r²SCAN predicts that CaLaPdAg (space group F-43m, cubic) has a Ca 3d partial density of states at the Fermi level per eV per Ca atom of 0.33, a La 5d partial density of states at the Fermi level per eV per La atom of 1.30, a La 4f partial density of states at the Fermi level per eV per La atom of 0.087, a Pd 4d partial density of states at the Fermi level per eV per Pd atom of 0.16 and an Ag 4d partial density of states at the Fermi level per eV per Ag atom of 0.052.